r²SCAN+U gives rhombohedral MoO6Sc3 (R-3, No. 148) a compression modulus of 185 GPa.
DFT-r2SCAN predicts that cubic Ni2SiTa3 (Fd-3m, No. 227) has a compression modulus of 220 GPa.
r²SCAN+U gives tetragonal FeGa2O4 (I4_1/amd, No. 141) a compression modulus of 191 GPa.
DFT-r2SCAN predicts that zincblende magnesium telluride has a compression modulus of 37 GPa.
DFT-r2SCAN predicts that trigonal C8Sc3Zr6 (P-3m1, No. 164) has a compression modulus of 149 GPa.
r²SCAN+U predicts that monoclinic BaLaNiO6Pa (Pc, No. 7) has a compression modulus of 130 GPa.
r²SCAN+rVV10 gives tetragonal AsCaPd (I4_1md, No. 109) a compression modulus of 85 GPa.
DFT-r2SCAN gives monoclinic Ge2YZr (P2_1/m, No. 11) a compression modulus of 103 GPa.
r²SCAN+rVV10 gives HgZnIn4Se8 (F-43m) a compression modulus of 65 GPa.
DFT-r2SCAN predicts that cubic Na3TaO4 (sodium orthotantalate) (I-43m, No. 217) has a compression modulus of 74 GPa.
DFT-r2SCAN gives monoclinic Hf2LaNaS6 (C2/m, No. 12) a compression modulus of 28 GPa.
DFT-r2SCAN gives LiInSe2 (I41/amd) a compression modulus of 43 GPa.